DFT results

Within HISS, a (010)-oriented surface of RhAsS (Pca2₁) (d_slab = 5.8 Å) is found to have an electron affinity (EA) of 4.45 eV. A sheet of ScInS₃ (P2₁/m) (1 monolayer) was studied in HSEsol, where its electron affinity (EA) equals 4.22 eV. Within HSE06@PBE, a (112̄0)-oriented surface of MgPbSSe (P6̄m2) (d_slab = 7.9 Å) is found to have an electron affinity (EA) of 3.35 eV. Within DFT-HSE06, a (112̄0)-oriented surface of MgCd₂STe₂ (P3m1) (d_slab = 11.0 Å) is found to have an electron affinity (EA) of 3.73 eV. When HfO2 (phase not stated) is measured, the electron affinity is 2.7 eV. A (110)-oriented surface of monoclinic HfO₂ (d_slab = 7.2 Å) was studied in DFT-HSE06, where its electron affinity (EA) equals 1.62 eV. A (010)-oriented surface of Ca₂AlTaO₆ (P2₁/c) (d_slab = 10.8 Å) was studied in rev-vdW-DF2, where its electron affinity (EA) equals 2.76 eV. A (112̄0)-oriented surface of CdCN₂ (R3̄m) (d_slab = 8.8 Å) was studied in DFT-r2SCAN, where its electron affinity (EA) equals 2.57 eV. Within DFT-r2SCAN, a (010)-oriented surface of LuSeO₃F (P2₁/m) (d_slab = 10.3 Å) is found to have an electron affinity (EA) of 2.83 eV.